Sr2Fe4GeP3 (Amm2), +0.75% shear strain between [100] and [010] by r2SCAN meta-GGA -> density of states within about 0.2 eV of the Fermi level 0.535 states/eV per atom, energy relative to the unstrained cell 0.234 meV/atom, shear stress 0.608 GPa
orthorhombic BaCo2Si (No. 59) by MACE-MPA-0 (machine-learned potential) -> shear modulus (Hill average) 26.33 GPa, Young's modulus (Hill average) 69.75 GPa, Poisson's ratio (Hill average) 0.325, longitudinal speed of sound in a polycrystal 4.204 km/s, transverse speed of sound in a polycrystal 2.142 km/s, elastic Debye temperature 261.1 K
Sr4MgS5 (I4/mmm) by DFT (PBEsol) -> hole mass (harmonic mean over directions) 0.571 m_e
rhombohedral Y2ScAlO6 (No. 148), -1.6% uniaxial strain parallel to [0001] by DFT (PBEsol) -> mean transverse strain 0.219 %